1. YCuZn2 (Cmcm): r2SCAN formation energy per atom -0.35 eV per atom